We ran DFT (PBEsol) on TiSi2 in Fddd, orthorhombic (C54 structure with b shortest and c longest, loaded in isotropic tension) (remark: not checked against measurements; in r2SCAN an instability sets in before the peak) and found that its ideal hydrostatic tensile strength (first maximum of the true stress) is 23.1 GPa and its average engineering linear strain at the stress maximum is 14 %.